DFT results

1. gas-phase dissociative ionization e⁻ + ZnEt2(OMe2) → ZnEt(OMe2) + C2H5⁺ + 2 e⁻: PBE0-D3(BJ)//ωB97X-D3(BJ) (remark: not checked against measurements) 0 K thermochemical threshold energy 10.92 eV
2. the gas-phase dissociative ionization e⁻ + W(NH3) → W + NH3⁺ + 2 e⁻: CCSD(T)//ωB97X-D3(BJ) (remark: not checked against measurements; a ground state's spin is unsure) 0 K thermochemical threshold energy 11.19 eV
3. dissociative ionization of gaseous LaF by electron impact to form La⁺ + F + 2 e⁻: PBE0-D3(BJ)//ωB97X-D3(BJ) (remark: not checked against measurements; an atom's spin-orbit lowering may be too small) 0 K thermochemical threshold energy 12.00 eV
4. the gas-phase ion-pair formation e⁻ + SiMe3(NHtBu) → SiMe2(NHtBu)⁺ + CH3⁻ + e⁻: PBE0-D3(BJ)//ωB97X-D3(BJ) (remark: not checked against measurements) 0 K thermochemical threshold energy 9.24 eV
5. process BCl2(OSiH3)(g) + e⁻ → BCl2(g) + SiH3O⁺(g, rearranged) + 2e⁻: CCSD(T)//ωB97X-D3(BJ) (remark: not checked against measurements) 0 K thermochemical threshold energy 12.60 eV
6. the gas-phase dissociative ionization e⁻ + CrO2Br2 → CrOBr2⁺ + O + 2 e⁻: B2GP-PLYP-D3(BJ)//ωB97X-D3(BJ) (remark: not checked against measurements; the double hybrid and the other functionals disagree) 0 K thermochemical threshold energy 16.64 eV
7. e + RhClBr → Cl + RhBr+ + 2e (dissociative ionization, gas phase): ωB97M-V//ωB97X-D3(BJ) (remark: not checked against measurements) 0 K thermochemical threshold energy 11.76 eV
8. H⁺ fragment ion production via e⁻ + CF3CHO → CF3CO + H⁺ + 2e⁻ in the gas phase, parent molecule: trifluoroacetaldehyde: CCSD(T)//ωB97X-D3(BJ) 0 K thermochemical threshold energy 17.52 eV
9. gas-phase ion-pair formation e⁻ + InMe(iBu) → In(iBu)⁺ + CH3⁻ + e⁻: ωB97M-V//ωB97X-D3(BJ) (remark: not checked against measurements) 0 K thermochemical threshold energy 7.95 eV
10. the gas-phase ion-pair formation e⁻ + SbEtCl2 → SbCl2⁻ + C2H5⁺ + e⁻: PBE0-D3(BJ)//ωB97X-D3(BJ) (remark: not checked against measurements; a ground state's spin is unsure) 0 K thermochemical threshold energy 8.71 eV
11. gas-phase dissociative ionization e⁻ + Si(OMe)2(OiPr) → Si(OMe)(OiPr)⁺ + OCH3 + 2 e⁻: ωB97M-V//ωB97X-D3(BJ) (remark: not checked against measurements) 0 K thermochemical threshold energy 11.01 eV
12. gas-phase dissociative ionization e⁻ + NiH(acac) → Ni(acac) + H⁺ + 2 e⁻, acac: acetylacetonato: r2SCAN-D4//ωB97X-D3(BJ) (remark: not checked against measurements) 0 K thermochemical threshold energy 16.14 eV
13. gas-phase dissociative ionization e⁻ + ZnMe2(thf) → ZnMe2⁺ + THF + 2 e⁻, thf: tetrahydrofuran: ωB97M-V//ωB97X-D3(BJ) (remark: not checked against measurements) 0 K thermochemical threshold energy 9.32 eV
14. the gas-phase dissociative ionization e⁻ + InCl2(NSi2H6) → InCl(NSi2H6) + Cl⁺ + 2 e⁻: ωB97M-V//ωB97X-D3(BJ) (remark: not checked against measurements) 0 K thermochemical threshold energy 16.81 eV
15. the gas-phase ion-pair formation e⁻ + CFI2 → CFI⁺ + I⁻ + e⁻: PBE0-D3(BJ)//ωB97X-D3(BJ) (remark: not checked against measurements) 0 K thermochemical threshold energy 7.86 eV
16. dissociative electron attachment to gas-phase Co(CO)2(NO) producing Co(CO)(NO)⁻ and CO: CCSD(T)//ωB97X-D3(BJ) (remark: not checked against measurements; some of this molecule's thresholds have a large triples correction) 0 K thermochemical threshold energy 0.08 eV